Computed values

the gas-phase reaction AlH2(acac) → AlH2 + acac, acac: acetylacetonate | a collision-limit estimate on ωB97M(2)//PBE0-D3(BJ) with Lindemann falloff (remark: not checked against measurements) | log10 of an upper bound on the rate constant in s⁻¹ (300 °C, in 100 Pa of N2) -32.1
the gas-phase reaction Al(CH3CH(CH2)CH3)2(iPr-amd) → Al(CH3CH(CH2)CH3)(iPr-amd) + CH3CH(CH2)CH3, iPr-amd: N,N'-diisopropylacetamidinate | a collision-limit estimate on ωB97M(2)//PBE0-D3(BJ) with Lindemann falloff (remark: not checked against measurements) | log10 of an upper bound on the rate constant in s⁻¹ (300 °C, in 100 Pa of N2) -10.6
gas-phase reaction CH3N(CH3)CCH → CH3NCCH + CH3 | a collision-limit estimate on PBE0-D3(BJ) with Lindemann falloff (remark: not checked against measurements) | log10 of an upper bound on the rate constant in s⁻¹ (300 °C, in 100 Pa of N2) -5.3
gas-phase reaction Zn(C2H5)(acac) → Zn(acac) + C2H5, acac: acetylacetonate | a collision-limit estimate on PBE0-D3(BJ) with Lindemann falloff (remark: not checked against measurements) | log10 of an upper bound on the rate constant in s⁻¹ (300 °C, in 100 Pa of N2) -5.4
gas-phase reaction cyclo[C(CH2CH3)(SiCl3)CHCHCHCH] → cyclo[C(SiCl3)CHCHCHCH] + C2H5 | a collision-limit estimate on PBE0-D3(BJ) with Lindemann falloff (remark: not checked against measurements) | log10 of an upper bound on the rate constant in s⁻¹ (300 °C, in 100 Pa of N2) -4.6
gas-phase reaction W((CH3)3CN)2(N(CH3)2)2 → W(CH3C(CH3)N)((CH3)3CN)(N(CH3)2)2 + CH3 | a collision-limit estimate on PBE0-D3(BJ) with Lindemann falloff (remark: not checked against measurements) | log10 of an upper bound on the rate constant in s⁻¹ (300 °C, in 100 Pa of N2) -5.5
gas-phase reaction [CH3][N]1[SiH]2[N]([CH3])[C]12[CH3] → [CH3][N]1[Si]2[N]([CH3])[C]12[CH3] + H | a collision-limit estimate on ωB97M-V//PBE0-D3(BJ) with Lindemann falloff (remark: not checked against measurements) | log10 of an upper bound on the rate constant in s⁻¹ (300 °C, in 100 Pa of N2) -11.4
gas-phase reaction Hdmap → CH3N(CH2)CH3 + CH3CHOH, Hdmap: 1-dimethylamino-2-propanol | a collision-limit estimate on PBE0-D3(BJ) with Lindemann falloff (remark: not checked against measurements) | log10 of an upper bound on the rate constant in s⁻¹ (300 °C, in 100 Pa of N2) -7.6
gas-phase reaction Ru3(CO)12 → Ru3(CO)11 + CO | a collision-limit estimate on r²SCAN-D4//PBE0-D3(BJ) with Lindemann falloff (remark: not checked against measurements) | log10 of an upper bound on the rate constant in s⁻¹ (300 °C, in 100 Pa of N2) 4.1
gas-phase reaction RuOF3 → RuOF2 + F | a collision-limit estimate on ωB97M-V//PBE0-D3(BJ) with Lindemann falloff (remark: not checked against measurements; a ground state's spin is unsure) | log10 of an upper bound on the rate constant in s⁻¹ (300 °C, in 100 Pa of N2) -10.9
gas-phase reaction W((CH3)3CN)2(N(CH3)2)2 → W((CH3)3CN)2(N(CH3)2) + N(CH3)2 | a collision-limit estimate on r²SCAN-D4//PBE0-D3(BJ) with Lindemann falloff (remark: not checked against measurements) | log10 of an upper bound on the rate constant in s⁻¹ (300 °C, in 100 Pa of N2) -10.0
the gas-phase reaction Ta((CH3)3CN)(N(CH3)2)3 → Ta((CH3)3CN)(N(CH3)2)2 + N(CH3)2 | a collision-limit estimate on r²SCAN-D4//PBE0-D3(BJ) with Lindemann falloff (remark: not checked against measurements) | log10 of an upper bound on the rate constant in s⁻¹ (300 °C, in 100 Pa of N2) -11.6